Simulation summary

compound	symmetry	system	functional	remark	result
Pca2₁ ZrO2 with 3.12% Mg on cation sites, compensated by vacancies on 1.56% of O sites	-	(001) film at +3% biaxial strain, one quasi-random Zr31MgO63 cell	LDA	not checked against measurements	lattice constant a 5.359 Å; lattice constant b 5.165 Å; lattice constant c 4.949 Å
SrTiO3/SrSnO3 superlattice (perovskite structure, (111) orientation)	-	3 and 1 cation planes in turn, stress-free, space group C2/m, pseudocubic axes a ≤ b ≤ c, single domain at 0 K and fixed strain	LDA	the same calculation in r2SCAN+rVV10 missed its lab check; its symmetry isn't settled; omits the quantum motion that keeps real SrTiO3 non-polar	lowest principal static permittivity 49.4; middle principal static permittivity 84.8; highest principal static permittivity 122
amorphous SiO2 slab terminated with OH at an areal density of 4.1 nm⁻²	-	etch step (*O)3SiF + CHF3(g) → (*O)2SiF2 + *OCHF2 (CHF3 breaking the Si-O back bond), at the Si that starts bonded to F at 1.58, O at 1.60, O at 1.61 and O at 1.63 Å, whose 1.63 Å bond breaks, 1.45 nm² cell	RPBE//r2SCAN+rVV10	not checked against measurements; one patch of a glass that a learned potential made; one site of one small amorphous model; the reference surface relaxed to a lower form; the surface is metastable, as it has a lower form	adsorption energy before reaction (negative if bound) 0.31 eV; reaction energy (from the separated reactants to the product) -0.87 eV
an O vacancy near the interface of Al2O3 on cation-terminated In0.5Ga0.5As(001)	-	5.8 Å into the amorphous Al2O3 from interface 2, the lower cation-terminated (001) face of In0.5Ga0.5As against Al2O3, at a site bonded to 3 Al	r²SCAN	one site in one model; a metastable level in HSE06; a nearby site is lower; a lower state of another sort isn't counted; not converged with the cell's size; a lower structure may be missing; the same calculation in HSE06 missed its lab check	transition level above valence band of In0.5Ga0.5As (+2/+1) 0.11 eV
gas-phase ion-pair formation e⁻ + AlCpH → AlCp⁺ + H⁻ + e⁻	-	-	r2SCAN-D4//ωB97X-D3(BJ)	not checked against measurements	thermochemical threshold energy at 0 K 8.05 eV
bare (111)-oriented iridium surface	-	Cl atom (bonded to 3 Ir of the surface) of reacted SiMe3Cl (split into C3H9Si (on Ir) and Cl (on Ir)), coverage 0.98 per nm²	r2SCAN+rVV10	other products may be lower	shortest bond length Cl-Ir (to the surface) 2.48 Å; longest bond length Cl-Ir (to the surface) 2.51 Å; height above the adsorbate-free surface's top heavy atom 1.9 Å
InGaZnO4 in a low-density amorphous state at 4.75 g/cm³	-	O atom (bonded to 3 In and 1 Ga; 2.70 Å from the defect) at an O vacancy (charge +2; the missing O was bonded to 3 In; nearest metals In at 2.2 Å, In at 2.3 Å, In at 2.6 Å, Ga at 3.3 Å and Zn at 3.7 Å)	r²SCAN	not checked against measurements; a learned potential made the glass; includes a lasting rearrangement of the glass; without the cell's charged background, about 0.2 eV higher per unit of positive charge; with the core hole its sign may differ	initial-state O 1s binding-energy shift (relative to its element's mean in the defect-free film) 0.23 eV; initial-state O 1s binding-energy shift (relative to the same atom without the defect) 0.47 eV
H-covered InP(001)-2×2	-	reaction CH3(g) + H* → CH4(g) (abstraction by a radical) at a surface P atom, one H on each dimer, 1.39 nm² cell	RPBE//r2SCAN+rVV10	not checked against measurements	adsorption energy before reaction (negative if bound) 0.02 eV; reaction energy (from the separated reactants to the separated products) -1.49 eV; reaction energy (from the separated reactants to the adsorbed products, before desorption) -1.36 eV; desorption energy of the gaseous product -0.13 eV
an isolated pair of neutral Ca and Ga atoms	-	lowest electronic state found, spin-unrestricted	scalar-relativistic ωB97M-V	unlike r2SCAN's	net number of unpaired spins (1 Å apart) 1; net number of unpaired spins (2.6 Å apart) 1
Cu (100), bare	-	reaction Hf(NEtMe)4 → Hf(NEtMe)3* + NEtMe* (Hf(NEtMe)4 = tetrakis(ethylmethylamido)hafnium), 1.01 nm² cell	rev-vdW-DF2//r2SCAN+rVV10	r2SCAN+rVV10 missed its lab check on barriers; crowded by its periodic images	activation barrier (from the adsorbed state) 0.53 eV; transition-state energy (relative to the separated reactants) -1.03 eV
LaF3(0001)	-	reaction La* + F* + HNMe2(g) → La(NMe2)* + HF(g) at a top La atom (originally bonded to 9 F), 1.33 nm² cell	r2SCAN+rVV10	not checked against measurements	reaction energy of the ligand's uptake 1.81 eV
scandium-doped wurtzite AlN (4.17% of cation sites)	-	stress-free, one quasi-random Al46Sc2N48 cell, single domain	r2SCAN+rVV10	-	elastic constant C11 393 GPa; elastic constant C12 142 GPa; elastic constant C13 113 GPa; elastic constant C33 358 GPa; elastic constant C44 118 GPa
corundum-type gallia	-	Au_Ga center	DD-RSH-CAM	-	zero phonon line (electron capture at charge +1) 3.04 eV; relaxation energy (electron capture at charge +1) 1.52 eV; mean phonon energy (electron capture at charge +1) 79 meV; lower bound on the Huang Rhys factor (electron capture at charge +1) 19.3; classical barrier to nonradiative capture (electron capture at charge +1) 0.38 eV; emission peak if radiative (electron capture at charge +1) 1.52 eV
Si0.5Ge0.5(100)-(2×1), with one H on each dimer atom	-	etch step (*Si)2(*SiH)GeF + HF(g) → (*Si)(*SiH)GeF2 + *SiH (HF breaking the Ge-Si back bond), at a site where one Ge atom starts bonded to F at 1.76, Si at 2.40, Si at 2.41, Si at 2.45 Å, 1.22 nm² cell	ωB97M-V//r2SCAN+rVV10	not checked against measurements; one random arrangement of the alloy	adsorption energy before reaction (negative if bound) -0.55 eV; reaction energy (from the separated reactants to the product) -0.12 eV
monoclinic HfO2	P21/c	Tc on Hf's site, net spin 0 μB at charge -3 and 1 μB at charge -4, in a metastable form at charge -3	r²SCAN	one charge is never the lowest (negative U); a lower electronic state was found; the host also self-traps holes; such values missed their lab check	emission width at 0 K (hole capture at charge -4) 0.46 eV
gas-phase reaction CoHI → Co + HI	-	-	transition-state theory on ωB97M(2)//ωB97M-V	not checked against measurements; the saddle lies below the separated products; spin-orbit coupling is treated only roughly	log10 of the high-pressure rate constant in s⁻¹ (200 °C) -9.2; log10 of the high-pressure rate constant in s⁻¹ (300 °C) -5.3; log10 of the high-pressure rate constant in s⁻¹ (400 °C) -2.5